At the DFT-r2SCAN level, Ga5 Y1 (space group Cmmm) shows a resistivity × MFP, worst axis of 15.5 ×10⁻¹⁶ Ω m².
At the r2SCAN+rVV10 level, KNbO(SeO3)2 (space group Cmc21) shows a number of 3p electrons per potassium atom in filled states of 6.0, a potassium 3p band centre (filled states only, valence band top at zero) of -10.94 eV, a number of 4d electrons per niobium atom in filled states of 2.6, a niobium 4d band centre (filled states only, valence band top at zero) of -3.88 eV, a number of 4p electrons per selenium atom in filled states of 2.1 and a selenium 4p band centre (filled states only, valence band top at zero) of -4.61 eV.
According to DFT-r2SCAN, Ac1 Li1 Mg1 Pt2 (space group I-4m2) has a hyperbolic window width of 0.00 eV and an average imaginary part of the interband relative permittivity (800–2500 nm) of 35.
According to DFT-r2SCAN, SrY2IrO6 (space group P21/c) has a second-order elastic constant C46 of 4.4 GPa.